Simulation summary

a-InGaZnO<sub>4</sub> (cooling rate 270 K/ps), Zn atom (bonded to 3 O; to 4 O without the defect; 2.52 Å from the defect) at an O vacancy holding one H (charge -1; as H on metal; the missing O was bonded to 1 In, 1 Ga and 2 Zn; nearest metals Ga at 1.9 Å, Zn at 2.4 Å, Zn at 2.5 Å, In at 2.9 Å and Ga at 3.4 Å); r²SCAN (remark: such values missed their lab check; a learned potential made the glass; it may ionize in a larger cell; metals trap two of the electrons, and in HSE06 such forms are almost never as stable as charge +1); ⁶⁷Zn NQCC (C_Q): 49.3 MHz; EFG asymmetry parameter η: 0.73